First-principles data

Crystal, Symmetry, System, Theory, Remark, Result
cesium rubidium tantalum oxide (CsRb2TaO8), I-42m, -, DFT (LDA), doubtful, hole eff. mass (directional harmonic avg.) 3.833 m₀
Ca2CrWO8, I-4m2, -, DFT (r2SCAN), -, hole eff. mass (directional harmonic avg.) 7.934 m₀; G_H 30.73 GPa; VRH Young's modulus 81.78 GPa; highest Gamma-point phonon wavenumber of the calculated cell 984.2 cm-1; alloy formation enthalpy from the I41/amd parent compounds CaCrO4 and CaWO4 0.334 meV/atom
BiInSe3, R3m, "sheet, 2 layers", PBE+D3(BJ), -, hole eff. mass (directional harmonic avg.) 0.490 m₀
scandium gallium aluminum nitride (ScGa2AlN4), P2/m, -, mBJ, doubtful, hole eff. mass (directional harmonic avg.) 0.679 m₀
ordered Sn0.5Si0.5O2, C2, -, DFT-PBEsol, -, hole eff. mass (directional harmonic avg.) 2.065 m₀
ordered AlAs0.5Sb0.5, R3m, -, TPSS, -, hole eff. mass (directional harmonic avg.) 0.211 m₀
As4B3Ga, P-43m, -, DFT-PBE, -, hole eff. mass (directional harmonic avg.) 0.198 m₀; alloy formation enthalpy from the F-43m parent compounds BAs and GaAs 180.8 meV/atom
Al2GaInO8Zn2, C2/m, -, DFT-PBEsol, doubtful, hole eff. mass (directional harmonic avg.) 2.057 m₀
ordered MoS1.5Se0.5, P21/m, "ultrathin sheet, N = 2 layers", r²SCAN+D3(BJ), -, hole eff. mass (directional harmonic avg.) 0.954 m₀
lanthanum yttrium aluminum oxide (La2YAl3O9), P-3m1, -, WC, -, hole eff. mass (directional harmonic avg.) 0.839 m₀
sodium platinum hydride (Na2PtH4), I4/mmm, -, DFT-PBE, doubtful, hole eff. mass (directional harmonic avg.) 2.777 m₀
Ba4HfO12Pb2Zr, I4/mmm, -, WC, doubtful, hole eff. mass (directional harmonic avg.) 1.428 m₀
magnesium cadmium zinc oxide (MgCdZn6O8), Cm, -, DFT (r2SCAN), -, hole eff. mass (directional harmonic avg.) 0.651 m₀; alloy formation enthalpy from the Pm parent compounds MgZn3O4 and CdZn3O4 3.326 meV/atom
Hf3S5Te, R3, "ultrathin sheet, 1-layer slab", PBE+D3(BJ), -, hole eff. mass (directional harmonic avg.) 0.252 m₀
GaInSSe, R3m, -, PBE+D3(BJ), -, hole eff. mass (directional harmonic avg.) 0.282 m₀; G_H 18.33 GPa; VRH Young's modulus 45.60 GPa; elastic tensor component C11 79.87 GPa; elastic tensor component C12 23.04 GPa
beta-ClNZr, -, -, PBE+D3(BJ), -, hole eff. mass (directional harmonic avg.) 0.914 m₀